formula; space group; system; functional; remark; result
SiH₃Cl adsorbed at 5.7 CO nm⁻² precoverage on the Ni-terminated δ-Ni₂Si(100) surface (axes b<a<c); -; simulation cell of 1.05 nm² in the surface plane; rev-vdW-DF2; "this method missed its lab check on clean surfaces; the layer rearranges into a higher form than its reference, and a lower one may exist; it may split as it lands"; "energy of adsorption (negative = exothermic) -1.38 eV; shift in adsorption energy vs. the clean surface (positive if weaker) 0.46 eV"
amorphous Ga-Zn oxide (Ga:Zn = 2:1); -; "O atom (bonded to 3 Ga; 2.89 Å from the defect) at an O vacancy (charge +2; the missing O was bonded to 2 Ga and 1 Zn; nearest metals Zn at 2.4 Å, Ga at 2.5 Å, Ga at 2.8 Å, Ga at 2.9 Å and Zn at 3.3 Å)"; HSE06 on r²SCAN geometries; "such values missed their lab check; a learned potential made the glass"; C_Q (e²qQ/h) of ¹⁷O 4.95 MHz
Y at the Cu/β-Si₃N₄ coincidence phase boundary, (111) plane of Cu against (0001) plane of β-Si₃N₄; -; substitutional solute on the Cu sublattice at 0.3 Å from the interfacial plane, 0.50 nm² per solute, 9:1 supercell matching, rotation 0°, in-plane strain in Si₃N₄ of -0.3% and -0.3%; r²SCAN; "not checked against measurements; an idealized interface, with no sites tried inside the Si3N4; the solute relaxes over 1 Å off that site"; segregation energy from substitutional solution in bulk copper (negative when the solute is bound) -1.86 eV
AlN(10-10), with one NH2 on each top Al and one H on each top N; -; etch step *Al + *NH2 + HF(g) + NH3(g) → *Al-F + NH3(g) + NH3(g) (HF turning NH2 into NH3, with NH3 as the proton's relay), 0.93 nm² cell; r²SCAN+rVV10; "not checked against measurements; includes a rearrangement after desorption"; energy change on desorption of both gaseous product molecules 0.09 eV
transition state no. 3 for the aqueous hydrolysis of the Si-O bond in the SiO₂ cluster model Si(OSiH₃)F₂-OSiH₃ by H2O; -; "1 further explicit water, in pure water, associative path; at this point: Si-O breaks"; B3LYP-D4/C-PCM; -; "Si–O distance to the leaving group 2.259 Å; imaginary frequency (absolute value) 155 cm^-1"
ordered Hf₀.₅Zr₀.₅O₂; No. 7; substitutional platinum impurity at the hafnium site, -4 charge state, polar o-phase, Hf and Zr ordered on alternate (001) planes; r²SCAN; such values missed their lab check, which had only other elements; "initial-state Zr 3d core-level binding energy shift relative to the pristine crystal for an atom 3.0 Å from the defect center -0.92 eV; initial-state Zr 3d core-level binding energy shift relative to the pristine crystal for an atom 3.3 Å from the defect center -0.51 eV; initial-state Zr 3d core-level binding energy shift relative to the pristine crystal for an atom 3.9 Å from the defect center -0.63 eV"
OH adsorbed on Ir(211) already carrying 14.6 F adatoms per square nanometre; -; simulation cell of 1.09 nm² in the surface plane; rev-vdW-DF2; "this method missed its lab check on clean surfaces; the layer rearranges into a higher form than its reference, and a lower one may exist; the layer has a lower arrangement that the search missed"; "formation energy ΔE_f with respect to gaseous H₂O and H₂ 0.30 eV; shift in adsorption energy vs. the clean surface (positive if weaker) 0.98 eV"
H-terminated Ge(111) (one H per surface Ge atom); -; gain peak (mostly the symmetric C-H stretch of CH3 bonded to Si) in the infrared difference spectrum (after less before, reacting groups only, field normal to the surface, 20 cm-1 line width) of the step Ge-H* + SiMe3(NMe2) → Ge-SiMe3* + HNMe2, lateral cell size 1.2 nm²; r²SCAN+rVV10; the product may have lower forms; ω_harm 3005 cm^-1
amorphous In-Ga-O with In:Ga = 1:5; -; "O atom (bonded to 1 In and 2 Ga; 2.96 Å from the defect) at interstitial H (charge -1; as a hydroxyl; nearest metals Ga at 2.2 Å, Ga at 2.3 Å, In at 2.7 Å, Ga at 3.3 Å and Ga at 3.6 Å)"; LAK on r²SCAN geometries; "such values missed their lab check; a learned potential made the glass; the structure isn't a minimum in HSE06; it may ionize in a larger cell; metals trap two of the electrons, and in HSE06 such forms are almost never as stable as charge +1"; C_Q (e²qQ/h) of ¹⁷O 5.17 MHz
CrF₃(011̄2), fivefold site; -; reaction Cr* + 3 F* + 2 SiCl4(g) → Cr vacancy + CrFCl2(g) + 2 SiFCl3(g) at a top Cr atom (originally bonded to 5 F), lateral cell area of 1.27 nm²; rev-vdW-DF2//r²SCAN+rVV10; "r2SCAN+rVV10 missed its lab check on which materials etch; includes a rearrangement of the surface; its electronic state is in doubt"; overall reaction energy, normalised to the number of atoms removed 3.61 eV
hydroxylated (010) surface of β-Ga₂O₃ with terminal and bridging OH densities of 5.8 and 5.8 nm⁻², respectively; -; "reaction O-Sn(iPr)(NMe2)2* + H2O → O-Sn(iPr)(NMe2)(OH)* + HNMe2 (co-reactant's ligand exchange; following O-H* + Sn(iPr)(NMe2)3 → O-Sn(iPr)(NMe2)2* + HNMe2; the grafted Sn is bonded to one O and two OH of the surface), 1.37 nm² slab cell"; r²SCAN+rVV10; the reference surface relaxed to a lower form; "Bader atomic charge Q(Sn) of the reacting atom in the transition-state structure 2.07 e; Bader atomic charge Q(N) of the reacting atom in the transition-state structure -1.21 e"
[NiCl(H₂O)₅]²⁺(aq); -; octahedral, S = 1/2; B3LYP-D4/C-PCM with no outer waters; spin-contaminated; "O–H bond length for the most positively charged H 0.976 Å; ZPE 340.0 kJ mol⁻¹; Ni coordination number 6"
monoclinic hafnium dioxide; -; defect pair of a substitutional sulfur impurity at the oxygen site and a substitutional magnesium impurity at the hafnium site, charge +1, spin 1/2, on the O site with 3 Hf at a mean 2.08 Å, about C1 symmetry, nucleus: O with 3 Hf at 2.06 to 2.16 Å, 2.57 Å from the atom with the most spin; r²SCAN on HSE06 geometries; this charge is never the stable one; "nuclear quadrupole coupling constant of ¹⁷O 1.16 MHz; site spin magnetisation (Voronoi-cell integration) 0.094 electrons"
Be_Cu substitutional defect in amorphous Cu₅₀Ta₅₀; -; avg. over sites; PBEsol on r²SCAN geometries; "the same calculation in r2SCAN missed its lab check; a learned potential made the glass; only 2 sites gave a value; sites were chosen for an easy hop of the host's atom"; vacancy-hop activation energy relative to Cu self-diffusion (migration barrier difference minus binding energy) -0.03 eV
the aqueous cleavage of the Si-N bond of SiF3-N(SiH3)2 (a cluster model of silicon nitride) by water; -; 4 further explicit waters, in pure water, an alternative to the lowest path found, associative path; r²SCAN-D4/SMD//B3LYP-D4; "this method missed its lab check; ωB97M-V's Si-N barriers are far below those from measured etch rates"; effective activation Gibbs energy at 25 °C (maximum rise above the lowest preceding minimum, reactants included) 33.4 kJ mol⁻¹
Pt(111), with a quarter layer of O in fcc hollows (2×2); -; "Ru atom (in C8H10O2Ru; bonded to 6 C, and to O of the surface) of the adsorbed product of the step Ru(dmbd)(CO)3 → Ru(dmbd)(CO)2* + CO* (dmbd = 2,3-dimethylbutadiene), coverage 0.94 per nm²"; r²SCAN on r²SCAN+rVV10 geometries; "the program warned about the relaxation's electronic state; the product may have lower forms"; "ground-state partial charge on Ru from Bader analysis 0.83 e; final-state Bader charge of Ru, including the core-hole charge 0.44 e; Bader electrons gained by the adsorbate upon core-hole creation (overestimates the charge transfer) 1.03"
grain boundary diffusion of Te along the Σ5 (310)[001] symmetric tilt grain boundary in fcc Rh; -; -; r²SCAN; this method missed its lab check; "relative energy of substitutional Te, referenced to the most stable Te state there 0.00 eV; E(Te_Rh + V_Rh pair) − E(most stable Te state there) 0.71 eV; Te interstitial(cy) energy relative to the Te ground-state configuration there 1.11 eV"
gas-phase ligand-exchange reaction SiHCl(CH₂CH₃)₂ + Zn(C₂H₅)₂ → SiH(CH₂CH₃)₃ + Zn(C₂H₅)Cl; -; -; ωB97X-D3(BJ); -; "new Si–C bond length in the first product 1.88 Å; Mayer bond order of the new Si-C bond in the first product 1.08; first product's Hirshfeld charge on silicon 0.34 e; newly formed Zn–Cl bond distance in product 2 2.11 Å; Mayer bond order of the second product's new zinc–chlorine bond 1.02; net charge on Zn in the second product from Hirshfeld population analysis 0.50 e"
amorphous Ta2O5 with 4.7 OH per nm²; -; "Cl atom (bonded to Ta of the surface; accepting an H bond from O) of reacted HCl (split into Cl (on Ta) and H (on O)), coverage 0.79 per nm²"; r²SCAN on r²SCAN+rVV10 geometries; "one small patch, and a learned potential made the glass; the surface is metastable, as it has a lower form; other products may be lower"; "ground-state partial charge on Cl from Bader analysis -0.69 e; final-state Bader charge of Cl, including the core-hole charge 0.05 e; Bader electrons gained by the adsorbate upon core-hole creation (overestimates the charge transfer) 0.26"
transition state for Cl diffusion into Si/Ti-terminated Ti₅Si₃(0001); -; θ_Cl = 2.1 atoms/nm², between the lowest surface minimum and the lowest subsurface minimum at depth ≤ 2.15 Å; rev-vdW-DF2; -; "Cl height above the topmost atoms of the clean surface 0.04 Å; shortest d(Cl–Ti) 2.23 Å; Bader charge of the chlorine atom -0.87 e"
α-Al2O3; R-3c; Pt on Al's site, charge -3, Pt relaxed off the site, no free-carrier scattering, 1e20 defects/cm³; HSE06 (partly with r²SCAN force constants) + T-matrix and Boltzmann transport; "the same calculation in r2SCAN missed its lab check on dopants that give free carriers; the defect's scattering is probably a little low"; "mean defect-induced phonon scattering rate at 2 THz 29 ns⁻¹; mean defect-induced phonon scattering rate at 3 THz 510 ns⁻¹; mean defect-induced phonon scattering rate at 4 THz 180 ns⁻¹; mean defect-induced phonon scattering rate at 6 THz 370 ns⁻¹; mean defect-induced phonon scattering rate at 8 THz 280 ns⁻¹; mean defect-induced phonon scattering rate at 12 THz 300 ns⁻¹"
the aqueous cleavage of the Si-O bond of Si(CH3)3-OH (a cluster model of a low-k organosilicate) by water; -; 3 further explicit waters, in pure water, direct path with no adduct; ωB97M-V/C-PCM//B3LYP-D4; this method missed its lab check; "effective activation Gibbs energy at 25 °C (maximum rise above the lowest preceding minimum, reactants included) 161.6 kJ mol⁻¹; common logarithm of the transition-state theory (TST) rate per bond per second in pure water at 25 °C -15.5"
(110) face of GaP, otherwise bare; -; "reaction PH3(g) + Cl* → PH2* + HCl(g) (exchange with a surface group; the molecule's H atom bonds to the surface group's Cl atom, and the rest of the molecule stays on the surface) at a surface Ga atom, an adjacent P capped with H, A_cell = 1.25 nm²"; RPBE//r²SCAN+rVV10; not checked against measurements; "adsorption energy E_ads of the reactant (negative = exothermic) -0.42 eV; reaction energy with reactants and products at infinite separation 0.98 eV; reaction energy from isolated reactants to adsorbed products (before desorption) 1.00 eV; desorption energy of the gaseous byproduct -0.02 eV"
gaseous Si(nBu)F2; -; name: butyldifluorosilicon; G0W0@ωB97X-D3(BJ)//ωB97X-D3(BJ); not checked against measurements; "binding energy of occupied level 1, counted from the highest, with levels of like energy grouped 8.8 eV; binding energy of occupied level 2, counted from the highest, with levels of like energy grouped 11.8 eV; binding energy of occupied level 3, counted from the highest, with levels of like energy grouped 12.3 eV; binding energy of occupied level 4, counted from the highest, with levels of like energy grouped 12.3 eV; binding energy of occupied level 5, counted from the highest, with levels of like energy grouped 12.5 eV; binding energy of occupied level 6, counted from the highest, with levels of like energy grouped 12.7 eV"
Si₀.₅Ge₀.₅(100) passivated with OH on the Si end and H on the Ge end of every dimer, switching sides from one dimer to the next in the row; -; reacted XeF2 (split into Xe (with no bond to the surface), F (on Ge) and F (on Si)), 0.82 nm⁻² coverage; r²SCAN on r²SCAN+rVV10 geometries; "one random arrangement of the alloy; other products may be lower"; vacuum level (VL) shift due to the adsorbate, referenced to the adsorbate-free surface 0.23 eV
amorphous In-Zn-O with In:Zn = 1:3; -; "Zn atom (bonded to 4 O; 2.41 Å from the defect) at interstitial H (charge -1; as H on metal; nearest metals Zn at 1.6 Å, In at 1.9 Å, Zn at 2.4 Å, Zn at 3.1 Å and Zn at 3.4 Å)"; r²SCAN; "such values missed their lab check; a learned potential made the glass; usually not the lowest form at this charge; the sign means little, as η is near 1"; "⁶⁷Zn NQCC (C_Q) 30.0 MHz; asymmetry parameter of the nuclear quadrupole interaction 0.96"
the aqueous cleavage of the Si-As bond of SiF3-AsH2 (a cluster model of arsenic-doped silicon) by HF; -; 3 further explicit waters, etchant at 1 mol/L, associative path; PBE0-D3(BJ)/SMD//B3LYP-D4; this method missed its lab check; "effective activation Gibbs energy at 25 °C (maximum rise above the lowest preceding minimum, reactants included) 49.9 kJ mol⁻¹; log10 of the reaction rate per bond in 1/s from the Eyring equation at 25 °C with 1 M etchant 4.1"
isolated Sn adatom on the bare InAs(110) surface; -; -; rev-vdW-DF2; "the same calculation in r2SCAN+rVV10 missed its lab check on barriers; the adatom is metastable, as it's lower once it enters or rearranges the surface"; "lowest-barrier direction's hop activation energy 0.392 eV; hopping barrier in the direction with the second-lowest diffusion barrier 0.876 eV"
vapor-phase abstraction reaction of Zn(C₂H₅)₂ with oxygen atoms producing Zn(C₂H₄)(C₂H₅) and OH; -; -; transition-state theory with Eckart tunneling on PW6B95-D3(BJ)//ωB97X-D3(BJ); "in ωB97M-V at 300 °C it's limited by collisions, so only an upper bound; overstated, as the saddle lies below the reactants; the pair may be trapped as a complex"; "log10 of the high-pressure-limit rate constant (cm³ molecule⁻¹ s⁻¹) at 100 °C -9.2; log10 of the high-pressure-limit rate constant (cm³ molecule⁻¹ s⁻¹) at 200 °C -9.2; log10 of the high-pressure-limit rate constant (cm³ molecule⁻¹ s⁻¹) at 300 °C -9.1; log10 of the high-pressure-limit rate constant (cm³ molecule⁻¹ s⁻¹) at 400 °C -9.1"
zinc-blende GaAs; F-43m; Ga on As's site next to interstitial Li, charge -1; r²SCAN; -; average Bader charge of 3 As atoms 5.0 Å from the defect center -0.67 e
amorphous oxide with a metal composition of In:Ga:Zn = 1:3:2; -; "O atom (bonded to 1 In, 1 Ga and 1 Zn; 3.20 Å from the defect) at an O vacancy holding one H (charge -1; as H on metal; the missing O was bonded to 2 Ga and 1 Zn; nearest metals Ga at 1.5 Å, Ga at 1.6 Å, Zn at 2.0 Å, Ga at 3.5 Å and Zn at 3.5 Å)"; r²SCAN; "such values missed their lab check; a learned potential made the glass; metals trap two of the electrons, and in HSE06 such forms are almost never as stable as charge +1"; "C_Q (e²qQ/h) of ¹⁷O 5.49 MHz; asymmetry parameter of the nuclear quadrupole interaction 0.35"
the gas-phase dissociative ionization e⁻ + Ta(NEt)I3 → Ta(NEt)I2 + I⁺ + 2 e⁻; -; -; CCSD(T)//ωB97X-D3(BJ); "not checked against measurements; includes a large, rough spin-orbit shift"; thermochemical threshold at 0 K 13.68 eV